r2SCAN on r2SCAN+rVV10 geometries run on bare Ge(100), with buckled dimers (p(2×2)), C atom (bonded to H and 2 C, and to Ge of the surface; one of 2 alike) of intact adsorbed benzene, coverage 0.78 per nm² finished: Bader charge on C in the ground state = -0.20 e, q_Bader(C) with the core hole (hole charge included) = -1.20 e, increase in the adsorbate's Bader electron population with the core hole (an overestimate of the charge transfer) = 0.56, CLS_max − CLS_min for C 1s over like atoms (initial state) = 0.07 eV